1. NbTaC2 in P4/mmm: PBE electronic density of states near the Fermi level (within about 0.2 eV) 0.337 states/eV per atom, ⟨vF⟩ 8.670 10⁵ m/s